Simulation summary

Formula, Space group, Case, Method, Result
Sc5Si3, P6_3/mcm, same cell size and shape as Sc5Ge3, DFT-PBE, "⟨dNN⟩ 2.775 Å; ⟨dNN⟩ (Si site, 11-fold coordination) 3.000 Å"
Y3Fe3Ga4Al4, Immm, -, DFT-PBE, V/N 17.6 A^3/atom
MgNi4S6, R-3, -, MACE-MPA-0 (machine-learned potential), Hill-averaged shear modulus GH 27.57 GPa; Hill-averaged Young's modulus 75.63 GPa; elastic modulus C11 144.4 GPa; elastic modulus C12 80.28 GPa; elastic modulus C13 70.65 GPa; elastic modulus C33 152.9 GPa
BiIn2SbTe6, R3m, "biaxial ε∥ = -2%, (001) plane", PBE+D3(BJ), V/N 31.0 A^3/atom